First-principles data

We ran HSE06 on a threefold-coordinated Ge with a dangling bond, bonded to two Ge and one Si, near the interface of SiO2 on strain-relaxed Si0.25Ge0.75(001) (0.5 Å into the Si0.25Ge0.75 from interface 2, total charge 0, reaction: Ge• + H2O → Ge-OH + H) (remark: one path at one site in one model; the bonds that change differ from those named; the released atom ends up bonded, not free; may include a change elsewhere in the stack; not checked against measurements) and found that its energy of the transition state with respect to the neutral dangling bond plus free H2O is 1.13 eV and its final-state energy on the reaction path, measured from the unreacted neutral dangling bond and isolated H2O is 0.31 eV.

We ran LC-ωPBE on a near-interface Si dangling bond with three Si back-bonds at HfO2/Si(001) (0.7 Å into the Si from interface 2, the lower (001) face of Si against HfO2, total charge 0, reaction: Si• + H2O → Si-OH + H) (remark: one path at one site in one model; the bonds that change differ from those named; the released atom ends up bonded, not free; only one step of a longer route, starting from an intermediate; not checked against measurements) and found that its energy of the transition state with respect to the neutral dangling bond plus free H2O is -0.42 eV and its final-state energy on the reaction path, measured from the unreacted neutral dangling bond and isolated H2O is -2.29 eV.